Calculated properties

crystal; space group; system; method; calculated maximum gap around the Fermi energy [eV]; calculated E_LUMO − E_HOMO [eV]
In2SeS; R3m; neutral In vacancy (next to 1 In and 3 Se), 28-atom cell; PBE+D3(BJ); 0.895; 0.000
SnTiS2Se2; P3m1, #156; neutral S antisite on the Sn site (SSn), periodic cell with 24 atoms; HSE; 0.886; 0.886